With LAK on r²SCAN geometries, we obtain for an O atom (bonded to 1 In, 1 Ga and 2 Zn; 3.14 Å from the defect) at an O vacancy (charge +2; the missing O was bonded to 1 In and 3 Zn; nearest metals Zn at 2.0 Å, Zn at 2.1 Å, In at 2.3 Å, Zn at 2.6 Å and In at 3.2 Å) in a-InGaZnO₄ (remark: such values missed their lab check; a learned potential made the glass) an electric quadrupole coupling constant C_Q of the O-17 nucleus of -2.15 MHz.